First-principles data

amorphous Si–N (91 at.% Si and 9 at.% N, density 2.351 g/cm³) was studied in r²SCAN+rVV10 (remark: a learned potential made the glass; this method failed its lab check; its conductivities tend to be low), where its κAF(600 K) equals 0.818 W/m·K.

Within r²SCAN+rVV10, amorphous Ge₀.₄₉Te₀.₃₂Se₀.₁₉ (remark: a learned potential made the glass; this method failed its lab check; its conductivities tend to be low) is found to have a κAF(600 K) of 0.180 W/m·K.

Within r²SCAN+rVV10, amorphous As30Se50Te20 (remark: a learned potential made the glass; this method failed its lab check; its conductivities tend to be low) is found to have a κAF(100 K) of 0.133 W/m·K, a κAF(150 K) of 0.140 W/m·K, a κAF(200 K) of 0.143 W/m·K, a κAF(250 K) of 0.144 W/m·K, a κAF(400 K) of 0.146 W/m·K and a κAF(500 K) of 0.146 W/m·K.

amorphous SiYOxNy (Si:Y = 61:39, O:N = 73:27) was studied in r²SCAN+rVV10 (remark: a learned potential made the glass; this method failed its lab check; its conductivities tend to be low), where its κAF(600 K) equals 0.931 W/m·K.

Within r²SCAN+rVV10, amorphous Si88Zr12 oxide (remark: a learned potential made the glass; this method failed its lab check; its conductivities tend to be low) is found to have a κAF(100 K) of 0.430 W/m·K, a κAF(150 K) of 0.582 W/m·K, a κAF(200 K) of 0.686 W/m·K, a κAF(250 K) of 0.761 W/m·K, a κAF(400 K) of 0.896 W/m·K and a κAF(500 K) of 0.946 W/m·K.

Within r²SCAN+rVV10, melt-quenched amorphous 43.8Al2O3–26.6ZrO2–12.5La2O3–17.2TiO2 (mol%) (remark: a learned potential made the glass; this method failed its lab check; its conductivities tend to be low) is found to have a κAF(600 K) of 1.23 W/m·K.

Within r²SCAN+rVV10, amorphous Sn₀.₇₉Ga₀.₂₁O₁.₈₉₅ (remark: a learned potential made the glass; this method failed its lab check; its conductivities tend to be low) is found to have a κAF(600 K) of 0.985 W/m·K.

amorphous SiZrOxNy (Si:Zr = 83:17, O:N = 84:16) was studied in r²SCAN+rVV10 (remark: a learned potential made the glass; this method failed its lab check; its conductivities tend to be low), where its κAF(100 K) equals 0.399 W/m·K, its κAF(150 K) equals 0.560 W/m·K, its κAF(200 K) equals 0.673 W/m·K, its κAF(250 K) equals 0.755 W/m·K, its κAF(400 K) equals 0.906 W/m·K and its κAF(500 K) equals 0.961 W/m·K.

amorphous Ta₀.₃₁Ti₀.₃₁Bi₀.₁₇Te₀.₂₁O₂.₀₇ was studied in r²SCAN+rVV10 (remark: a learned potential made the glass; this method failed its lab check; its conductivities tend to be low), where its κAF(100 K) equals 0.328 W/m·K, its κAF(150 K) equals 0.452 W/m·K, its κAF(200 K) equals 0.543 W/m·K, its κAF(250 K) equals 0.610 W/m·K, its κAF(400 K) equals 0.720 W/m·K and its κAF(500 K) equals 0.756 W/m·K.

amorphous Sb₀.₁₁Se₀.₈₉ was studied in r²SCAN+rVV10 (remark: a learned potential made the glass; this method failed its lab check; its conductivities tend to be low), where its κAF(100 K) equals 0.121 W/m·K, its κAF(150 K) equals 0.126 W/m·K, its κAF(200 K) equals 0.128 W/m·K, its κAF(250 K) equals 0.129 W/m·K, its κAF(400 K) equals 0.131 W/m·K and its κAF(500 K) equals 0.131 W/m·K.

amorphous Si52La25Zr23 oxynitride with 12% N was studied in r²SCAN+rVV10 (remark: a learned potential made the glass; this method failed its lab check; its conductivities tend to be low), where its κAF(100 K) equals 0.370 W/m·K, its κAF(150 K) equals 0.502 W/m·K, its κAF(200 K) equals 0.594 W/m·K, its κAF(250 K) equals 0.659 W/m·K, its κAF(400 K) equals 0.772 W/m·K and its κAF(500 K) equals 0.811 W/m·K.

amorphous Al39Hf37Nb24 oxide was studied in r²SCAN+rVV10 (remark: a learned potential made the glass; this method failed its lab check; its conductivities tend to be low), where its κAF(600 K) equals 1.09 W/m·K.

Within r²SCAN+rVV10, amorphous Ta₀.₅₆Ga₀.₃Hf₀.₁₄O₂.₁₃ (remark: a learned potential made the glass; this method failed its lab check; its conductivities tend to be low) is found to have a κAF(600 K) of 0.786 W/m·K.

Within r²SCAN+rVV10, amorphous Zr50Hf27La23 oxide (remark: a learned potential made the glass; this method failed its lab check; its conductivities tend to be low) is found to have a κAF(100 K) of 0.425 W/m·K, a κAF(150 K) of 0.591 W/m·K, a κAF(200 K) of 0.710 W/m·K, a κAF(250 K) of 0.793 W/m·K, a κAF(400 K) of 0.920 W/m·K and a κAF(500 K) of 0.958 W/m·K.

Within r²SCAN+rVV10, amorphous LaHfBaOxNy (La:Hf:Ba = 49:26:25, O:N = 87:13) (remark: a learned potential made the glass; this method failed its lab check; its conductivities tend to be low) is found to have a κAF(600 K) of 0.706 W/m·K.

Within r²SCAN+rVV10, amorphous Hf54Ti46 oxide (remark: a learned potential made the glass; this method failed its lab check; its conductivities tend to be low) is found to have a κAF(100 K) of 0.413 W/m·K, a κAF(150 K) of 0.594 W/m·K, a κAF(200 K) of 0.734 W/m·K, a κAF(250 K) of 0.837 W/m·K, a κAF(400 K) of 1.01 W/m·K and a κAF(500 K) of 1.06 W/m·K.